RhCuZn2 (I4/mmm) was studied in r²SCAN, where its reflectance at 450 nm equals 47 %, its reflectance at 550 nm equals 55 %, its reflectance at 633 nm equals 62 % and its reflectance at 650 nm equals 62 %.
RhIrAl2 (P4/mmm) was studied in r²SCAN, where its reflectance at 450 nm equals 40 %, its reflectance at 550 nm equals 44 %, its reflectance at 633 nm equals 48 % and its reflectance at 650 nm equals 48 %.